Simulation summary

MACE-MPA-0 (machine-learned potential) gives sphalerite zinc telluride (+3% shear strain between [001] and [110]) an energy relative to the unstrained cell of 2.409 meV/atom and a shear stress of 0.860 GPa.
DFT (PBEsol) predicts that TiTaWAl (F-43m) has a bulk modulus of 191 GPa.